r²SCAN gives Ta3Ru8Al (R3m) a formation energy per atom of -0.03 eV/atom.
GGA-PBEsol predicts that ZrZn$_{3}$ (#221) has an average DOS within approximately ±0.2 eV of the Fermi level of 0.648 states/eV per atom, an avg. Fermi velocity v$_{F}$ of 4.343 10⁵ m/s, a VRH shear modulus G of 51.88 GPa, a Hill-averaged Young's modulus of 134.4 GPa, a second-order elastic constant C$_{11}$ of 146.2 GPa and a second-order elastic constant C$_{12}$ of 90.75 GPa.
GGA-PBEsol gives Re$_{3}$P (#121) an average DOS within approximately ±0.4 eV of the Fermi level of 0.606 states/eV per atom.
MACE-MPA-0 (machine-learned potential) gives Ag$_{2}$PbSi (#194) an average volume per atom of 23.0 Å3/atom.
rev-vdW-DF2 predicts that Ge2SbGaTe5 (P3m1) (+1.2% biaxial strain in the (0001) plane) (remark: doubtful: the k-mesh, or the interpolation on it, may be too coarse) has an average DOS within approximately ±0.2 eV of the Fermi level of 0.266 states/eV per atom.
GGA-PBE gives a two-dimensional structure of WSeTe (uniaxial ε = +6% along the shortest lattice translation) an energy relative to the unstrained structure of 23.75 meV atom⁻¹ and a 2D uniaxial stress σ (positive in tension) of 3.836 N/m.
As measured, SiO2 (quartz, P3121) has a band gap of 9.0 eV (approximate). HSE06@PBE predicts that α-cristobalite SiO$_{2}$ has a computed energy gap of 7.26 eV.
MACE-MPA-0 (machine-learned potential) gives In2GaAlSb4 (P-42m) a formation energy per atom of -0.14 eV/atom.
GGA-PBEsol predicts that TiGeO$_{4}$ (#14) has an average volume per atom of 9.9 Å3/atom.
MACE-MPA-0 (machine-learned potential) gives NiRhCo$_{2}$ (#166) a VRH shear modulus G of 106.8 GPa, a Hill-averaged Young's modulus of 272.8 GPa, a second-order elastic constant C$_{11}$ of 386.5 GPa, a second-order elastic constant C$_{12}$ of 142.8 GPa, a second-order elastic constant C$_{13}$ of 108.3 GPa and a second-order elastic constant C$_{33}$ of 351.3 GPa.
r²SCAN gives SmCo2Ge2 (#139) (remark: doubtful: the cells may be in different spin or electronic states, so their differences needn't come from the stated change) a net spin moment of 1.11 μ_B/atom.
rev-vdW-DF2 predicts that B2NP (P-6m2) (at 6 GPa) has an average volume per atom of 11.5 Å3/atom.
GGA-PBE gives rock-salt SnSb (Fm-3m) (+2% uniaxial strain along [111]) (remark: doubtful) a ⟨ε$_{⊥}$⟩ of -0.790 %.
PET-MAD-S 1.6 (machine-learned potential) gives Hf$_{2}$ZrTiN$_{4}$ (#8) a VRH shear modulus G of 135.4 GPa, a Hill-averaged Young's modulus of 337.6 GPa, a ν$_{VRH}$ of 0.247, a longitudinal wave speed c$_{L}$ in a polycrystal of 6.298 km/s, a v$_{t}$ (polycrystal) of 3.652 km/s and a Θ$_{D}$ (elastic) of 537.9 K.
GGA-PBEsol predicts that Ti$_{2}$CN (#65) has an average DOS within approximately ±0.4 eV of the Fermi level of 0.301 states/eV per atom and an energy per atom referenced to the Cm atomic arrangement of -1.808 meV atom⁻¹.
PET-OMat-S+D3(BJ) (machine-learned potential) gives In$_{2}$SeS (#160) a compression modulus of 29 GPa.